Relaxed structures from a DFT study of Si on C's site near the interface of SiO2 on 4H-SiC(1-100)

They can include metastable forms and reference structures, such as a clean host or a free molecule. Learned potentials proposed many of the starting structures, and made any amorphous part.

A periodic cell (C79H4O69Si113, charge +3, net moment 1 μB), relaxed in r2SCAN:
265
Lattice="12.3112 0 0 0 10.0772 0 -0.1149 0.7693 25.09" pbc="T T T"
Si 4.459 5.267 0.199
C 1.429 7.188 0.2
C 4.545 7.198 0.222
H 2.97 10.048 0.177
Si 10.682 5.109 0.327
Si 1.423 5.292 0.285
C 10.661 7.007 0.279
C 6.017 4.559 1.016
Si 12.244 2.656 1.135
Si 2.964 2.801 1.111
C 9.067 4.559 1.083
Si 6.015 2.686 1.152
Si 9.126 2.699 1.208
C 12.243 4.548 1.155
C 2.966 4.692 1.185
Si 2.965 7.78 1.161
Si 12.242 7.775 1.184
Si 6.033 7.904 1.173
Si 9.306 7.887 1.23
C 2.983 9.644 1.199
C 12.176 9.644 1.175
C 6.076 9.741 1.198
C 9.128 9.699 1.17
Si 1.441 0.211 2.044
C 1.468 2.099 2.018
C 4.473 2.128 2.016
Si 4.503 0.25 2.058
Si 7.599 0.234 2.113
Si 10.694 0.222 2.103
C 7.578 2.11 2.06
C 10.687 2.105 2.059
Si 6.073 5.228 2.853
Si 9.12 5.22 2.878
Si 12.236 5.209 2.938
C 6.106 7.137 2.873
C 9.155 7.13 2.889
C 12.241 7.114 2.929
C 2.997 7.153 2.928
Si 2.99 5.263 2.951
Si 1.463 2.721 3.814
Si 4.517 2.735 3.808
Si 7.605 2.728 3.83
Si 10.692 2.724 3.832
C 1.46 4.609 3.836
C 4.545 4.625 3.79
C 7.6 4.619 3.784
C 10.67 4.612 3.79
Si 1.465 7.765 3.837
Si 4.541 7.774 3.808
Si 7.622 7.765 3.82
Si 10.721 7.757 3.836
C 7.623 9.645 3.847
C 10.69 9.64 3.845
C 1.449 9.652 3.821
C 4.54 9.659 3.817
Si 2.995 0.203 4.715
Si 6.074 0.208 4.72
Si 9.16 0.203 4.742
Si 12.237 0.203 4.731
C 2.993 2.098 4.701
C 6.066 2.101 4.687
C 9.154 2.098 4.711
C 12.231 2.098 4.704
Si 1.464 5.237 5.616
Si 4.55 5.242 5.581
Si 7.62 5.241 5.581
Si 10.692 5.235 5.586
C 1.47 7.132 5.609
C 4.558 7.138 5.577
C 7.636 7.134 5.579
C 10.703 7.128 5.594
Si 2.999 2.719 6.478
Si 6.083 2.719 6.464
Si 9.169 2.718 6.493
Si 12.237 2.718 6.486
C 3.014 4.609 6.488
C 6.083 4.607 6.459
C 9.164 4.606 6.474
C 12.224 4.607 6.489
Si 3.018 7.755 6.492
Si 6.097 7.761 6.476
Si 9.171 7.758 6.492
Si 12.243 7.754 6.504
C 3.006 9.643 6.487
C 6.093 9.647 6.484
C 9.176 9.644 6.504
C 12.241 9.641 6.499
C 4.548 2.09 7.33
C 1.456 2.09 7.362
C 7.626 2.091 7.353
C 10.711 2.094 7.395
Si 1.469 10.272 7.387
Si 4.551 10.272 7.366
Si 7.636 10.276 7.377
Si 10.717 10.273 7.404
Si 6.088 5.236 8.233
C 6.116 7.128 8.243
Si 3.022 5.233 8.281
Si 9.177 5.237 8.259
Si 12.233 5.233 8.278
C 3.033 7.126 8.274
C 9.182 7.129 8.264
C 12.243 7.124 8.286
Si 1.458 2.703 9.135
Si 4.556 2.715 9.086
Si 7.631 2.716 9.121
C 1.459 4.593 9.147
C 7.625 4.601 9.097
C 4.57 9.626 9.133
Si 10.735 2.713 9.183
C 4.579 4.604 9.169
C 10.694 4.603 9.21
Si 1.487 7.749 9.161
Si 4.594 7.742 9.15
Si 10.704 7.748 9.185
Si 7.648 7.757 9.151
C 1.475 9.634 9.165
C 7.655 9.643 9.151
C 10.734 9.638 9.186
C 3.021 2.054 9.927
C 6.082 2.079 9.961
C 9.17 2.081 10.021
Si 3.033 10.233 10.026
Si 6.105 10.272 10.005
C -0.042 2.096 10.121
Si -0.041 10.268 10.104
Si 9.199 10.266 10.054
Si 7.611 5.246 10.835
Si 1.467 5.238 10.917
C 1.5 7.127 10.938
C 4.646 7.124 10.94
C 7.661 7.138 10.937
Si 4.611 5.233 10.984
Si 10.722 5.244 11.01
C 10.69 7.137 10.994
Si 3.008 2.702 11.629
Si 6.024 2.69 11.7
Si 9.233 2.657 11.772
C 3.01 4.593 11.755
C 9.07 4.557 11.803
Si 3.09 7.704 11.794
Si -0.044 7.757 11.822
Si 6.159 7.804 11.849
C 3.062 9.573 11.809
C 6.13 9.691 11.78
C 9.216 9.686 11.849
Si -0.023 2.744 11.94
C 6.182 4.559 11.866
C 12.251 4.637 11.924
Si 9.163 7.806 11.879
C -0.026 9.619 11.905
C 4.498 2.096 12.598
C 1.597 2.033 12.69
C 7.562 2.123 12.654
C 10.709 2.071 12.734
Si 1.568 10.196 12.745
Si 4.577 10.281 12.674
Si 7.66 10.3 12.698
Si 10.764 10.267 12.821
O 8.703 4.905 13.147
O 3.262 6.943 13.255
O 12.219 7.095 13.317
Si 7.115 4.485 13.512
Si 2.98 5.347 13.469
O 6.383 7.479 13.472
O 8.966 7.523 13.505
Si 0.074 5.498 13.607
H 10.631 2.477 13.753
O 7.396 2.849 13.849
O 2.113 2.525 13.976
Si 3.757 2.784 14.142
H 4.625 9.828 14.078
O 1.551 5.244 14.199
O 7.621 9.692 14.209
O 4.012 4.411 14.317
O 1.777 9.649 14.263
Si 7.662 8.058 14.359
O 10.831 9.802 14.386
O 11.359 5.039 14.75
O 6.684 5.101 14.886
O 4.246 2.079 15.482
Si 1.793 8.953 15.735
O 2.808 7.683 15.933
O 7.684 7.759 15.946
Si 11.215 9.366 15.912
O 0.259 8.473 15.975
Si 11.356 4.638 16.315
O 11.06 3.047 16.389
Si 6.145 5.16 16.41
O 5.161 6.441 16.411
O 9.983 8.624 16.615
O 11.548 0.568 16.823
O 2.293 10.075 16.811
Si 4.217 2.853 16.911
Si 4.121 7.555 16.901
O 5.507 3.792 16.973
O 2.978 3.886 17.011
O 10.143 5.421 17.01
O 0.463 4.911 17.085
O 4.69 9.094 17.059
O 7.453 5.233 17.302
Si 8.555 8.255 17.262
Si 11.753 2.015 17.423
O 0.993 2.408 17.651
Si 3.634 10.171 17.733
Si 1.564 3.921 17.77
O 4.171 1.608 17.945
Si 8.867 5.456 17.989
O 7.802 9.493 18.046
O 3.721 7.112 18.419
O 8.756 7.056 18.374
O 11.101 2.184 18.888
O 9.03 4.246 19.071
O 3.333 9.606 19.233
O 1.872 4.329 19.304
O 9.793 9.767 19.517
Si 8.2 10.109 19.511
O 8.008 1.668 19.729
Si 3.585 8.08 19.703
O 12.131 8.249 19.976
Si 8.684 3.122 20.212
Si 11.397 2.165 20.477
Si 11.026 9.343 20.47
O 2.365 7.53 20.568
O 4.934 8.045 20.62
O 7.329 9.231 20.665
Si 1.276 4.37 20.8
O 11.755 0.642 20.92
Si 0.814 7.367 20.934
O 0.26 3.131 20.992
O 0.48 5.784 20.963
O 9.989 2.694 21.082
O 7.822 4.041 21.263
Si 6.383 8.058 21.272
O 7.014 6.583 21.399
O 10.233 8.624 21.654
O 2.484 4.189 21.904
Si 7.918 5.404 22.11
O 9.355 6.203 22.315
O 0.639 7.964 22.431
Si 9.719 7.714 22.806
O 5.894 8.237 23
O 2.973 8.886 23.091
O 8.371 8.388 23.436
Si 2.721 4.537 23.457
O 7.427 4.969 23.603
Si 1.387 8.784 23.582
Si 4.446 8.919 23.717
O 0.77 10.306 23.676
O 4.936 10.473 23.715
O 4.055 5.48 23.754
O 10.447 0.813 23.868
O 7.575 0.866 23.893
O 1.419 5.434 23.874
H 10.652 5.433 24.022
O 10.798 8.03 24
Si 7.127 7.887 24.335
Si 11.95 1.029 24.532
Si 6.101 1.149 24.57
Si 9.032 1.209 24.568
O 2.832 3.297 24.551
O 12.156 2.648 24.747
O 5.878 2.744 24.745
O 9.043 2.82 24.795
Si 7.417 5.709 25.067

A periodic cell (C79H4O69Si113, charge +3, net moment 1 μB), relaxed in r2SCAN:
265
Lattice="12.3112 0 0 0 10.0772 0 -0.1149 0.7693 25.09" pbc="T T T"
Si 7.594 4.886 0.047
Si 4.497 5.268 0.172
C 10.644 6.98 0.238
C 1.433 7.189 0.199
C 4.587 7.199 0.154
H 3.005 10.053 0.175
Si 10.694 5.075 0.321
Si 1.448 5.292 0.284
C 6.042 4.549 1.031
Si 2.989 2.803 1.111
C 9.12 4.506 1.133
Si 2.994 7.784 1.136
Si 6.041 2.675 1.162
Si 12.268 2.661 1.151
C 12.266 4.555 1.159
C 2.999 4.697 1.18
Si 12.267 7.793 1.196
Si 5.985 7.9 1.198
C 3.007 9.646 1.196
C 6.109 9.726 1.206
C 9.18 9.734 1.212
C 12.194 9.651 1.185
Si 9.164 2.67 1.253
Si 9.307 7.92 1.285
Si 1.467 0.214 2.049
C 1.495 2.104 2.026
C 4.497 2.123 2.023
Si 4.523 0.247 2.063
Si 7.624 0.23 2.133
Si 10.727 0.234 2.134
C 7.598 2.101 2.084
C 10.731 2.103 2.091
Si 6.088 5.221 2.863
Si 9.148 5.213 2.903
Si 12.253 5.21 2.943
Si 3.013 5.264 2.946
C 6.115 7.132 2.883
C 9.185 7.125 2.924
C 12.248 7.115 2.929
C 3.019 7.156 2.914
Si 1.484 2.723 3.822
Si 4.535 2.732 3.816
Si 7.623 2.726 3.847
C 1.48 4.613 3.837
C 4.56 4.622 3.798
C 7.618 4.618 3.798
C 10.696 4.613 3.811
Si 1.485 7.768 3.834
Si 4.549 7.774 3.82
Si 7.636 7.763 3.836
C 1.469 9.653 3.825
C 4.559 9.659 3.823
Si 10.718 2.726 3.854
Si 10.737 7.757 3.864
C 7.642 9.641 3.864
C 10.713 9.639 3.867
Si 3.013 0.205 4.723
Si 6.091 0.208 4.732
Si 12.259 0.205 4.746
C 3.011 2.099 4.708
C 6.082 2.1 4.699
C 9.173 2.098 4.725
C 12.256 2.099 4.719
Si 9.179 0.203 4.758
Si 1.479 5.239 5.621
Si 4.563 5.241 5.589
Si 7.634 5.241 5.595
Si 10.71 5.237 5.604
C 1.483 7.134 5.607
C 4.569 7.138 5.585
C 7.648 7.133 5.592
C 10.721 7.128 5.614
Si 3.014 2.72 6.486
Si 6.097 2.72 6.474
Si 9.184 2.719 6.506
Si 12.254 2.72 6.499
C 3.027 4.61 6.495
C 6.096 4.607 6.468
C 9.178 4.608 6.486
C 12.241 4.609 6.5
Si 3.029 7.757 6.499
Si 6.109 7.762 6.485
Si 9.184 7.759 6.505
Si 12.259 7.756 6.516
C 3.02 9.645 6.492
C 6.106 9.647 6.493
C 9.19 9.645 6.516
C 12.258 9.642 6.51
C 4.562 2.092 7.338
C 1.472 2.091 7.37
C 7.639 2.093 7.363
C 10.726 2.097 7.404
Si 1.484 10.275 7.397
Si 4.564 10.274 7.373
Si 7.648 10.278 7.387
Si 10.73 10.275 7.413
Si 6.098 5.238 8.242
C 6.125 7.13 8.248
Si 3.032 5.235 8.289
Si 9.186 5.24 8.271
Si 12.245 5.236 8.29
C 3.041 7.129 8.277
C 9.191 7.131 8.273
C 12.254 7.127 8.294
Si 1.469 2.706 9.143
Si 4.567 2.717 9.094
Si 7.64 2.719 9.131
C 7.634 4.604 9.107
C 4.58 9.629 9.137
Si 10.745 2.717 9.192
C 1.469 4.596 9.155
C 4.588 4.606 9.175
C 10.704 4.607 9.219
Si 4.603 7.745 9.154
Si 1.496 7.752 9.169
Si 7.656 7.76 9.159
Si 10.713 7.751 9.193
C 1.485 9.638 9.17
C 7.663 9.646 9.158
C 10.742 9.641 9.19
C 3.032 2.057 9.93
C 6.091 2.082 9.969
C 9.179 2.085 10.03
Si 3.043 10.236 10.03
Si 6.113 10.275 10.013
C -0.033 2.1 10.123
Si -0.035 10.272 10.105
Si 9.206 10.27 10.061
Si 7.613 5.25 10.846
Si 1.472 5.242 10.925
C 1.505 7.131 10.942
C 4.652 7.128 10.939
C 7.665 7.141 10.941
Si 4.616 5.237 10.991
Si 10.726 5.249 11.021
C 10.695 7.141 11
Si 3.016 2.708 11.631
Si 6.028 2.693 11.71
Si 9.237 2.661 11.782
C 3.016 4.596 11.758
C 9.071 4.563 11.818
Si 3.096 7.707 11.793
Si -0.039 7.762 11.826
Si 6.162 7.807 11.85
C 3.066 9.577 11.809
C 6.134 9.694 11.786
Si -0.019 2.752 11.942
C 6.184 4.563 11.875
C 12.254 4.644 11.932
Si 9.166 7.81 11.884
C -0.026 9.624 11.899
C 9.219 9.69 11.853
C 4.501 2.098 12.603
C 1.6 2.045 12.678
C 7.565 2.126 12.663
C 10.716 2.078 12.736
Si 1.564 10.213 12.725
Si 4.578 10.284 12.679
Si 7.664 10.301 12.706
Si 10.767 10.274 12.821
O 8.699 4.908 13.161
O 3.277 6.935 13.242
O 12.224 7.101 13.321
Si 7.109 4.489 13.529
Si 2.983 5.345 13.472
O 6.381 7.472 13.469
O 8.964 7.522 13.505
Si 0.075 5.505 13.62
H 10.641 2.479 13.758
O 7.402 2.852 13.858
O 2.109 2.527 13.969
Si 3.752 2.78 14.148
H 4.624 9.826 14.082
O 1.554 5.248 14.202
O 1.74 9.695 14.245
O 7.62 9.687 14.211
O 4.008 4.406 14.325
Si 7.657 8.052 14.36
O 10.825 9.815 14.384
O 11.358 5.049 14.761
O 6.663 5.094 14.903
O 4.233 2.06 15.481
Si 1.771 8.96 15.692
O 2.8 7.699 15.774
O 7.662 7.739 15.94
Si 11.2 9.36 15.908
O 0.245 8.47 15.951
Si 11.341 4.623 16.323
O 11.059 3.027 16.369
Si 6.113 5.138 16.43
O 5.099 6.396 16.446
O 9.971 8.593 16.581
O 11.518 0.548 16.843
Si 4.019 7.511 16.842
O 2.276 10.053 16.788
Si 4.205 2.814 16.921
O 2.966 3.847 17.024
O 5.497 3.754 16.978
O 10.113 5.381 17.019
O 0.448 4.89 17.094
O 4.641 9.02 17.081
Si 8.542 8.251 17.247
O 7.418 5.235 17.323
Si 11.732 2.003 17.426
O 0.973 2.386 17.661
Si 3.6 10.126 17.736
Si 1.55 3.898 17.78
O 4.16 1.558 17.94
Si 8.838 5.453 18.003
O 7.808 9.517 17.989
O 3.359 7.074 18.262
O 8.747 7.06 18.363
O 11.07 2.204 18.883
O 8.987 4.262 19.107
O 3.256 9.56 19.222
O 1.855 4.309 19.314
O 9.767 9.757 19.499
Si 8.164 10.102 19.482
Si 3.504 7.995 19.584
O 7.988 1.668 19.724
O 12.11 8.238 20.011
O 5.013 7.819 20.131
Si 8.643 3.121 20.235
Si 11.364 2.17 20.474
Si 10.996 9.347 20.46
O 2.376 7.518 20.62
O 7.266 9.215 20.572
Si 1.26 4.357 20.808
O 11.729 0.644 20.902
O 0.23 3.131 21
O 0.478 5.778 20.982
Si 0.812 7.362 20.96
O 9.96 2.69 21.09
Si 6.262 8.025 21.111
O 7.788 4.027 21.31
O 6.996 6.587 21.324
O 10.185 8.67 21.665
O 2.471 4.163 21.91
Si 7.859 5.441 22.084
O 9.332 6.198 22.283
O 0.611 7.954 22.463
O 5.58 8.311 22.586
Si 9.636 7.715 22.755
O 2.936 8.953 23.113
O 8.257 8.335 23.411
Si 2.733 4.52 23.455
O 7.384 5.083 23.613
Si 1.382 8.804 23.579
Si 4.475 8.922 23.584
O 4.075 5.447 23.748
O 0.749 10.315 23.679
O 4.946 10.487 23.743
O 10.456 0.826 23.885
O 7.608 0.855 23.924
O 1.439 5.431 23.878
H 10.65 5.408 24.011
O 10.69 8.057 23.998
Si 11.954 1.045 24.542
Si 6.121 1.135 24.571
Si 9.051 1.222 24.595
O 2.839 3.285 24.558
O 5.919 2.735 24.76
O 12.165 2.661 24.763
O 9.062 2.833 24.823
Si 7.62 7.872 24.816

A periodic cell (C79H4O69Si113, charge +4), relaxed in r2SCAN:
265
Lattice="12.3112 0 0 0 10.0772 0 -0.1149 0.7693 25.09" pbc="T T T"
Si 7.593 4.887 0.042
Si 4.496 5.272 0.168
C 10.639 6.981 0.23
C 1.431 7.192 0.195
C 4.586 7.203 0.152
H 3.003 10.057 0.173
Si 10.692 5.076 0.314
Si 1.447 5.295 0.279
C 6.041 4.553 1.031
Si 12.267 2.665 1.145
Si 2.988 2.807 1.107
C 9.118 4.511 1.131
Si 2.992 7.788 1.13
Si 6.039 2.68 1.158
Si 9.162 2.674 1.248
C 12.264 4.559 1.155
C 2.998 4.7 1.179
Si 12.266 7.798 1.19
Si 5.984 7.904 1.192
C 3.006 9.65 1.194
C 6.108 9.73 1.203
C 9.177 9.737 1.208
C 12.193 9.655 1.182
Si 9.304 7.924 1.278
Si 1.465 0.218 2.043
C 1.493 2.108 2.025
C 4.495 2.127 2.023
Si 7.622 0.234 2.127
Si 10.725 0.238 2.127
Si 4.522 0.251 2.057
C 7.596 2.106 2.082
C 10.73 2.107 2.088
Si 6.087 5.226 2.857
Si 9.146 5.218 2.896
Si 12.251 5.215 2.936
Si 3.012 5.269 2.941
C 6.113 7.137 2.881
C 9.184 7.131 2.921
C 12.246 7.12 2.926
C 3.018 7.161 2.913
Si 1.482 2.728 3.815
Si 4.534 2.737 3.81
Si 7.621 2.731 3.841
Si 10.716 2.73 3.847
C 1.478 4.618 3.835
C 4.559 4.627 3.798
C 7.616 4.623 3.796
C 10.694 4.618 3.808
Si 1.483 7.772 3.827
Si 4.549 7.779 3.813
Si 7.634 7.768 3.828
C 1.468 9.657 3.824
C 4.558 9.663 3.823
Si 10.735 7.761 3.856
C 7.64 9.646 3.863
C 10.711 9.643 3.865
Si 3.012 0.209 4.716
Si 6.09 0.213 4.726
Si 12.257 0.209 4.739
C 3.01 2.103 4.708
C 6.08 2.106 4.699
C 9.172 2.103 4.723
C 12.254 2.103 4.717
Si 9.177 0.208 4.75
Si 1.478 5.245 5.613
Si 4.562 5.247 5.583
Si 7.632 5.247 5.587
Si 10.708 5.243 5.595
C 1.483 7.139 5.606
C 4.568 7.143 5.584
C 7.646 7.138 5.59
C 10.719 7.133 5.612
Si 3.013 2.725 6.478
Si 6.096 2.726 6.469
Si 9.182 2.724 6.497
Si 12.253 2.724 6.489
C 3.025 4.614 6.494
C 6.096 4.613 6.469
C 9.178 4.613 6.484
C 12.239 4.612 6.498
Si 3.028 7.762 6.493
Si 6.107 7.768 6.48
Si 9.182 7.765 6.497
Si 12.257 7.761 6.509
C 3.019 9.649 6.494
C 12.257 9.647 6.509
C 6.106 9.653 6.493
C 9.188 9.65 6.515
C 4.56 2.098 7.34
C 1.47 2.095 7.369
C 7.64 2.099 7.362
C 10.725 2.1 7.402
Si 1.482 10.278 7.392
Si 4.563 10.28 7.371
Si 7.647 10.284 7.383
Si 10.728 10.278 7.409
Si 6.098 5.247 8.238
C 6.126 7.136 8.249
Si 3.032 5.242 8.282
Si 9.184 5.248 8.26
Si 12.247 5.243 8.278
C 3.041 7.134 8.278
C 9.19 7.136 8.271
C 12.254 7.13 8.292
Si 1.469 2.712 9.133
Si 4.564 2.726 9.088
Si 7.641 2.726 9.123
C 7.637 4.61 9.112
C 4.581 9.635 9.141
Si 10.748 2.721 9.178
C 1.467 4.598 9.156
C 4.588 4.612 9.177
C 10.701 4.607 9.219
Si 1.494 7.756 9.167
Si 4.602 7.752 9.154
Si 7.656 7.767 9.157
Si 10.711 7.755 9.188
C 1.485 9.642 9.171
C 10.741 9.643 9.191
C 7.664 9.653 9.159
C 3.029 2.061 9.936
C 6.093 2.088 9.97
C 9.179 2.086 10.032
Si 3.041 10.242 10.033
Si 6.115 10.282 10.016
C -0.034 2.1 10.126
Si -0.035 10.27 10.108
Si 9.209 10.271 10.065
Si 7.618 5.264 10.845
Si 1.472 5.248 10.921
C 1.503 7.134 10.942
C 4.653 7.137 10.942
C 7.665 7.149 10.941
Si 4.614 5.247 10.989
Si 10.732 5.256 11.007
C 10.693 7.139 10.995
Si 3.017 2.724 11.628
Si 6.024 2.708 11.699
Si 9.259 2.673 11.768
C 3.015 4.604 11.761
C 9.061 4.553 11.831
Si 3.091 7.712 11.797
Si -0.042 7.758 11.83
C 3.067 9.585 11.811
C 6.134 9.704 11.793
Si -0.021 2.757 11.928
C 6.19 4.568 11.878
C 12.249 4.639 11.935
Si 6.165 7.811 11.857
Si 9.166 7.809 11.889
C -0.028 9.62 11.902
C 9.221 9.691 11.857
C 4.501 2.106 12.605
C 1.611 2.038 12.701
C 7.554 2.12 12.694
C 10.715 2.065 12.75
Si 1.556 10.2 12.744
Si 4.578 10.29 12.689
Si 7.671 10.296 12.728
Si 10.77 10.263 12.84
O 8.707 4.894 13.173
O 3.272 6.943 13.245
O 12.217 7.096 13.322
Si 7.11 4.503 13.538
Si 2.98 5.356 13.48
O 6.385 7.467 13.47
O 8.966 7.514 13.506
Si 0.067 5.501 13.632
H 10.647 2.478 13.768
O 7.403 2.851 13.854
O 2.109 2.515 13.975
H 4.622 9.837 14.092
Si 3.756 2.79 14.162
O 1.549 5.241 14.199
O 7.625 9.674 14.225
O 4.004 4.414 14.325
O 1.743 9.673 14.252
Si 7.661 8.038 14.374
O 10.83 9.804 14.395
O 11.35 5.037 14.763
O 6.646 5.086 14.907
O 4.248 2.063 15.481
Si 1.774 8.942 15.708
O 2.803 7.681 15.781
O 7.663 7.721 15.947
Si 11.201 9.345 15.927
O 0.246 8.455 15.956
Si 11.345 4.609 16.331
O 11.064 3.012 16.363
Si 6.119 5.13 16.449
O 5.104 6.385 16.461
O 9.967 8.574 16.578
O 2.281 10.043 16.79
O 11.515 0.535 16.856
Si 4.213 2.805 16.935
Si 4.02 7.499 16.857
O 5.505 3.743 16.991
O 2.971 3.835 17.023
O 10.128 5.372 17.034
O 0.46 4.876 17.082
O 4.641 9.008 17.085
O 7.441 5.218 17.309
Si 8.542 8.238 17.26
Si 11.735 1.994 17.431
O 0.98 2.371 17.65
Si 3.603 10.112 17.746
Si 1.554 3.885 17.782
O 4.166 1.543 17.941
Si 8.849 5.44 18.015
O 7.807 9.506 17.991
O 3.356 7.063 18.273
O 8.747 7.046 18.372
O 11.079 2.212 18.886
O 8.989 4.249 19.114
O 3.253 9.549 19.228
O 1.851 4.294 19.314
O 9.771 9.75 19.489
Si 8.166 10.094 19.485
Si 3.503 7.986 19.597
O 7.988 1.659 19.725
O 12.112 8.228 20.006
O 5.014 7.814 20.135
Si 8.643 3.108 20.243
Si 11.368 2.164 20.479
Si 11 9.34 20.452
O 2.377 7.508 20.631
O 7.272 9.204 20.574
Si 1.259 4.349 20.811
O 11.736 10.713 20.894
O 0.23 3.123 21.012
O 0.477 5.77 20.981
Si 0.809 7.354 20.961
O 9.96 2.675 21.095
Si 6.265 8.019 21.114
O 7.79 4.016 21.315
O 6.994 6.578 21.326
O 10.186 8.668 21.658
O 2.474 4.16 21.908
Si 7.858 5.434 22.084
O 9.33 6.194 22.285
O 0.605 7.95 22.462
O 5.585 8.309 22.59
Si 9.636 7.713 22.746
O 2.935 8.952 23.109
O 8.26 8.34 23.405
Si 2.735 4.52 23.451
O 7.383 5.077 23.614
Si 1.38 8.805 23.572
Si 4.474 8.925 23.579
O 4.075 5.448 23.747
O 0.748 10.317 23.676
O 4.942 10.489 23.741
O 10.454 0.828 23.882
O 7.606 0.859 23.921
O 1.44 5.43 23.876
H 10.649 5.404 24.006
O 10.687 8.06 23.994
Si 11.953 1.049 24.535
Si 6.118 1.139 24.564
Si 9.049 1.227 24.588
O 2.84 3.287 24.558
O 5.916 2.739 24.759
O 12.164 2.665 24.76
O 9.061 2.837 24.82
Si 7.616 7.874 24.803
